Sr(HS2)(SH) (space group P21) / derived from HSE06, and from the study of self-trapping (r2SCAN+rVV10, with the carrier's self-interaction removed) / computed energy gap minus the level depth of the self-trapped hole polaron: 1.22 eV
LiIn₅Se₈ (space group F-43m), neutral vacant Li site / r2SCAN+rVV10 / vacancy-induced change in total magnetic moment: 0.00 Bohr magnetons
dicobalt diphosphate (space group P2₁/c) / r2SCAN+U / K0: 120 GPa
Cs₂CaLu₄Te₈ (space group Pmma) / r2SCAN+rVV10 / formation enthalpy: -1.61 eV per atom
potassium trivanadate (space group Pc) / r2SCAN+rVV10 / shear modulus G: 18 GPa / modulus of elasticity: 45 GPa
Bi5Hf2Ta15Nb2O54 (space group P1) / r2SCANh / formation enthalpy: -2.83 eV per atom
Ra₂MnO₃ (space group Pnma) / r2SCAN+U / net spin moment: 0.00 μ_B/atom
NaLiB₁₂C₂ (space group Imma) / r²SCAN / shear modulus G: 222 GPa / modulus of elasticity: 468 GPa